When a surface Mo atom (bonded to 2 O and 10 Mo, and to N of the adsorbate; 1.0 Å below the adsorbate-free surface's top heavy atom) beside reacted HfCp(NMe2)3 (split into C9H17HfN2 (on Mo and O) and C2H6N (on Mo)) on Mo(110) with one threefold-site O atom per two top-layer Mo atoms (2×1 periodicity) (at a coverage of 0.89/nm²) is calculated with r2SCAN+rVV10 (remark: other products may be lower), the smallest bond length d(Mo–O) is 2.05 Å, the longest Mo-O bond distance is 2.16 Å, the minimum Mo–Mo bond length is 2.59 Å, the largest bonded Mo–Mo distance is 3.28 Å and the d(Mo–N_ads) is 2.22 Å.
We ran r2SCAN+rVV10 on a Mo atom (bonded to 2 O and 2 Cl, and to O of the surface) of intact adsorbed MoO2Cl2 on surface-fluorinated monoclinic HfO₂(001) bearing 7.6 bridging fluorine atoms per square nanometer (at a coverage of 0.95/nm²) (remark: one of several forms of this termination; the surface is metastable, as it has a lower form; partly dissociated, with a bond stretched by over 18%) and found that its smallest bond length d(Mo–O) is 1.66 Å, its longest Mo-O bond distance is 1.76 Å, its smallest bond length d(Mo–Cl) is 2.25 Å, its longest Mo-Cl bond distance is 2.65 Å, its length of the Mo-O bond to the substrate is 1.94 Å and its vertical distance above the highest heavy atom of the adsorbate-free surface is 1.5 Å.